[rev-vdW-DF2] transition state for diffusion of N into the Si/Ti-terminated C54-TiSi2(131) surface, axes a < b < c, the most weakly bound atom of an adsorbed layer of 5.4 N atoms/nm² (4 per cell), with the others left on the surface, between its most stable site on the surface and that up to 2.15 Å deep: maximum host-atom displacement induced by all N atoms in the cell = 0.99 Å, substrate deformation energy per supercell caused by all its N atoms = 2.01 eV
[rev-vdW-DF2] TS for inward diffusion of N at Sc-terminated ScSi(010), axes c < a < b, the most weakly bound atom of an adsorbed layer of 5.2 N atoms/nm² (3 per cell), with the others left on the surface, between its most stable site on the surface and that up to 2.15 Å deep: maximum host-atom displacement induced by all N atoms in the cell = 0.68 Å, substrate deformation energy per supercell caused by all its N atoms = 1.51 eV
[rev-vdW-DF2] phosphorus atom adsorbed on the (100) surface of molybdenum, 1.3 P atoms/nm², most stable site: largest host-lattice atomic displacement u_max = 0.30 Å, host-lattice strain energy = 0.30 eV
[rev-vdW-DF2] subsurface interstitial O under the Al/Ru-terminated RuAl(110) surface, the most weakly bound atom of an adsorbed layer of 10.5 O atoms/nm² (8 per cell), with the others left on the surface, most stable site 2.15 to 4.3 Å deep: maximum host-atom displacement induced by all O atoms in the cell = 0.51 Å, substrate deformation energy per supercell caused by all its O atoms = 2.05 eV
[rev-vdW-DF2] subsurface oxygen occupying an interstitial position in Si-terminated NbSi₂(10-12), the most weakly bound atom of an adsorbed layer of 9.8 O atoms/nm² (10 per cell), with the others left on the surface, most stable site 2.15 to 4.3 Å deep (remark: the layer reconstructs the surface, and other reconstructions may be lower): maximum host-atom displacement induced by all O atoms in the cell = 1.31 Å, substrate deformation energy per supercell caused by all its O atoms = 5.02 eV
[rev-vdW-DF2] surface-bound O atom on a slab of CoSi₂(110) with Co and Si in the top layer, the most weakly bound atom of an adsorbed layer of 4.9 O atoms/nm² (4 per cell), with the others left on the surface, most stable site: maximum host-atom displacement induced by all O atoms in the cell = 0.10 Å, substrate deformation energy per supercell caused by all its O atoms = 0.23 eV
[rev-vdW-DF2] subsurface interstitial F under the Si-terminated NiSi2(111) surface, the most weakly bound atom of an adsorbed layer of 9.8 F atoms/nm² (5 per cell), with the others left on the surface, most stable site 2.58 to 5.16 Å deep: maximum host-atom displacement induced by all F atoms in the cell = 0.94 Å, substrate deformation energy per supercell caused by all its F atoms = 1.22 eV
[rev-vdW-DF2] oxygen atom adsorbed on the (110) surface of tungsten, the most weakly bound atom of an adsorbed layer of 10.5 O atoms/nm² (6 per cell), with the others left on the surface, most stable site: maximum host-atom displacement induced by all O atoms in the cell = 0.19 Å, substrate deformation energy per supercell caused by all its O atoms = 0.37 eV